According to DD-PBE0 on HSE06 geometries, Mg-site Li (Li$_{Mg}$) in MgO (spin-1/2 center with net charge 0 and nearly C4v symmetry) (remark: HSE06, which gave the structure, may spread the hole too far) has a total spin-up minus spin-down population of the Li atoms of 0.00 electrons, a total spin-up minus spin-down population of the Mg atoms of -0.02 electrons and a total spin-up minus spin-down population of the O atoms of 1.02 electrons.